Computed values

HSE06 run on rhombohedral Br1 F2 Rb1(11-20) slab (R-3m, #166), 6.8 Å thick film finished: theoretical VBM–CBM gap = 4.6 eV
PET-MAD-S 1.6 (machine-learned potential) run on AlB2-type molybdenum diboride, Sb-on-Mo substitution, substituted fraction x = 1/18 finished: substitution energy = 5.7 eV